DFT results

| Compound | Space group | System | Method | Remark | Rigid ΔW_sep per W atom (doped minus pure crystal) [eV] | Maximum traction under rigid separation (estimated at the r2SCAN peak-traction opening) [GPa] | Relative shift of the maximum traction from the pure-crystal value, estimated at the opening of maximum traction in r2SCAN [%] |
|---|---|---|---|---|---|---|---|
| cubic iridium | Fm-3m, cubic | (111) cleavage through a layer of substitutional W on Ir sites, W areal density 3.91 nm⁻², i.e. 1 per 4 in-plane primitive cells, uncharged cell, interlayer spacing 2.22 Å at the cut | r2SCAN+rVV10 on r2SCAN geometries | not checked against measurements | 0.59 | 47.1 | 4.6 |